{"compound": "hexagonal GaN", "system": "Sn_Ga–F_i complex, charge +1, spin 1/2, about C1 symmetry, nucleus: Ga with 4 N at 1.92 to 1.97 Å, 1.94 Å from the atom with the most spin", "method": "PBEsol on HSE06 geometries", "remark": "the isotropic part lacks core polarization", "⁶⁹Ga isotropic hyperfine coupling [MHz]": -65.6, "⁶⁹Ga anisotropic hyperfine parameter b (A∥ = a + 2b) [MHz]": -1.42}
{"compound": "beta-Ga2O3", "space_group": "C2/m", "system": "In_Ga–Zn_Ga complex, charge 0, spin 1/2, on the Ga site with 4 O at a mean 1.84 Å and the Ga site with 6 O at a mean 2.00 Å, about Cs symmetry, nucleus: Ga with 6 O at 1.92 to 2.08 Å, 2.05 Å from the atom with the most spin, mean of 2 alike", "method": "hybrid DFT (HSE06)", "remark": "the isotropic part lacks core polarization", "⁶⁹Ga isotropic hyperfine coupling [MHz]": -50.8, "⁶⁹Ga anisotropic hyperfine parameter b (A∥ = a + 2b) [MHz]": -0.64}